First-principles data

At the r2SCAN level, a neutral N vacancy in La3B2N5 (space group P21/c) (site 4e at 0.05 0.24 0.88, N-rich) shows a formation energy of 3.13 eV. According to r2SCAN, a neutral Ta monovacancy in monoclinic Ta$_{5}$VC$_{6}$ (space group C2/m) (2a position, fractional coordinates 0, 0, 0, tantalum-rich environment) has a formation energy of 3.93 eV. At the r²SCAN+rVV10 level, a neutral Se monovacancy in hexagonal ordered WSe$_{0.5}$S$_{1.5}$ (space group P$\bar{6}$m2) (in the selenium-rich limit) shows a formation energy of 2.50 eV. According to r2SCAN, a neutral Ge monovacancy in tetragonal HoTiGe (space group P4/nmm) (in the germanium-rich limit) has a formation energy of 3.75 eV.